Calculated properties

ScTi$_2$W$_4$C$_7$ (space group R-3m) by r2SCAN → magnetic moment per atom 0.0 μB/atom
spinel Sn$_3$N$_4$ (space group Fd-3m) by r2SCAN → volume per atom 13 Å³/atom
RbLiHfS$_3$ (space group Cmcm) by r2SCAN → modulus of elasticity in shear 28 GPa, Young's modulus of elasticity 67 GPa
(100)-oriented Hf$_5$W$_3$O$_{19}$ surface (space group C2) by r2SCAN (remark: with the H2O split) → energy change upon H$_2$O adsorption on a metal or metalloid ion -1.52 eV, adsorption energy difference (H$_2$O minus NH$_3$) at a metal or metalloid cation site 0.22 eV